Computed values

DFT-PBEsol gives jervisite (ScNaSi2O6) a theoretical least direct gap of 5.26 eV.
r²SCAN+rVV10 predicts that GaOF in P4_12_12 (spin polarisation off) has a formation energy of -2.47 eV/atom.